{"formula": "Zn3S2Se(110)", "sg": "Cmc2_1", "case": "3.8-Å-thick slab", "xc": "DFT (r2SCAN)", "IP [eV]": 6.42}
{"formula": "Li3UO4(100)", "sg": "I4/mmm", "case": "4.4-Å-thick slab", "xc": "TASK", "IP [eV]": 2.20}
{"formula": "InAlS2(110)", "sg": "C2/m", "case": "10.1-Å-thick slab", "xc": "HLE17", "IP [eV]": 6.20}
{"formula": "Sc2InN3(010)", "sg": "Pmmn", "case": "9.1-Å-thick slab", "xc": "DFT (PBEsol)", "IP [eV]": 3.98}
{"formula": "Sn4GeS5Se5", "case": "nanosheet", "xc": "r2SCAN+rVV10", "remark": "doubtful", "IP [eV]": 6.62}
{"formula": "Sr2MnO3Cl(100)", "sg": "P4/nmm", "case": "3.9-Å-thick slab", "xc": "DFT (r2SCAN)", "IP [eV]": 4.16}
{"formula": "ScWN3(001)", "sg": "P2_1/m", "case": "7.5-Å-thick slab", "xc": "HLE16", "IP [eV]": 6.69}
{"formula": "Cu2ZnO3(100)", "sg": "Pmmn", "case": "7.8-Å-thick slab", "xc": "r2SCAN+rVV10", "IP [eV]": 4.76}
{"formula": "thortveitite-type Sc2Ge2O7", "sg": "C2/m", "case": "(110) surface, 15.4 Å film", "xc": "TM", "IP [eV]": 7.28}
{"formula": "epsilon-indium(III) sulfide(10-10)", "case": "7.6-Å-thick slab", "xc": "DFT (PBEsol)", "IP [eV]": 6.31}
{"formula": "InGaTe3(001)", "sg": "P2_1/c", "case": "11.0-Å-thick slab", "xc": "DFT (PBEsol)", "IP [eV]": 5.02}
{"formula": "InGa5Te4S2", "sg": "Cm", "case": "nanosheet, 1L", "xc": "HISS", "remark": "doubtful", "IP [eV]": 6.05}
{"formula": "BaGd2PdO5(101)", "sg": "P4/mbm", "case": "8.7-Å-thick slab", "xc": "DFT (PBEsol)", "IP [eV]": 4.08}
{"formula": "Li2TlAsI6", "case": "(11-20) film, about 11 Å thick (on the ordered crystal's own axes), with Br for the outermost I", "xc": "DFT (PBEsol)", "remark": "doubtful: a label or description may not fit the structure that was computed", "IP [eV]": 6.16}
{"formula": "GaAl3PSb3", "sg": "R3m", "case": "(11-20) surface, 8.5 Å film", "xc": "DFT (r2SCAN)", "IP [eV]": 5.21}
{"formula": "Sn5SSe4(100)", "sg": "C2/m", "case": "12.1-Å-thick slab", "xc": "DFT (LDA)", "IP [eV]": 4.98}
{"formula": "ZrOTe", "sg": "P4/nmm", "case": "nanosheet, 2 ML", "xc": "r2SCAN+rVV10", "IP [eV]": 5.48}
{"formula": "PtSe(101)", "sg": "P4_2/m", "case": "9.6-Å-thick slab", "xc": "hybrid DFT (HSE06)", "IP [eV]": 5.75}
{"formula": "CaMnF6(100)", "sg": "C2/m", "case": "3.9-Å-thick slab", "xc": "HSEsol", "IP [eV]": 9.90}
{"formula": "MgCd3S2Se2(11-20)", "sg": "R3m", "case": "6.3-Å-thick slab", "xc": "AM05", "IP [eV]": 5.64}
{"formula": "PtTeCl2", "case": "nanosheet", "xc": "WC", "IP [eV]": 6.70}
{"formula": "H2P2ZrO6", "sg": "P-3", "case": "nanosheet, 1L", "xc": "TASK", "IP [eV]": 7.34}
{"formula": "Bi2PoSe2", "sg": "R3m", "case": "nanosheet, 1L", "xc": "vdW-DF-C09", "remark": "doubtful", "IP [eV]": 6.03}
{"formula": "ZnBi2F8(010)", "sg": "C2/m", "case": "11.0-Å-thick slab", "xc": "WC", "IP [eV]": 7.50}